First-principles data

- α-quartz SiO$_2$ [P3$_2$21, trigonal], O$_{i}$, charge -1, spin 1/2, about C1 symmetry, nucleus: Si with 5 O at 1.65 to 1.82 Å, 1.82 Å from the atom with the most spin: r2SCAN on HSE06 geometries net spin on the atom (in its Voronoi cell) -0.011 electrons
- beta-Si$_3$N$_4$, Au$_{Si}$, charge 0, spin 1/2, about C1 symmetry, nucleus: Si with 4 N at 1.69 to 1.74 Å, 1.69 Å from the atom with the most spin, the higher in isotropic coupling's size of 2 such: HSE06 (remark: the ground state is unsure) net spin on the atom (in its Voronoi cell) 0.005 electrons, net s spin on the atom (in its PAW sphere) -0.001 electrons, net p spin on the atom (in its PAW sphere) -0.001 electrons, net d spin on the atom (in its PAW sphere) 0.006 electrons